Simulation summary

Calculations on substitutional Ge on the As site (Ge(As)) in Sr3As2O8 (No. 166) (1 in 4) with DFT-PBE yield a net μ_spin per cell of 1 Bohr magnetons and a largest single-site spin moment (m_max) of 0.176 Bohr magnetons.

With DFT (r2SCAN), we obtain for a neutral Na vacancy (11-fold site) in Na6S5O (P31m) (36-atom cell, from the pure elements) an E_form of 2.43 eV.

Calculations on ordered Sn0.75Si1.25C (No. 6) with DFT-PBE yield a cell volume per atom of 16.4 Å³ per atom.

With DFT-PBEsol, we obtain for ordered Sc0.75In0.25N (No. 69) a calculated maximum bandgap in the neighbourhood of the Fermi energy of 0.616 eV and a calculated HOMO-LUMO gap of 0.616 eV.